Formula  Space group  Case  Theory  Remark  EA [eV]  experiment
InSbSeTe2  R3m  sheet, 2 layers  DFT (LDA)  doubtful  4.56  -
zinc-blende GaSb  -  (110) face, 10.8-Å-thick slab  DFT-PBEsol  -  4.08  electron affinity = 4.06 eV (single crystal, (110) face, photoelectric threshold minus gap)
TiO₂  Pnma, No. 62  (001) face, 9.0-Å-thick slab  DFT-PBE  -  4.08  TiO2 (phase not stated): electron affinity = 4.2 eV (approximate, solar cell photoanode)
vacancy-ordered double perovskite Rb₂TeCl₆  Fm-3m, No. 225  (111) face, 18.3-Å-thick slab  DFT (LDA)  -  3.70  -